Simulation summary

- BaHg (space group Pm-3m): linear response in PBEsol, with spin-orbit coupling λ with SOC 0.44
- InPb3 (space group Pm-3m): linear response in PBEsol, with spin-orbit coupling λ with SOC 2.01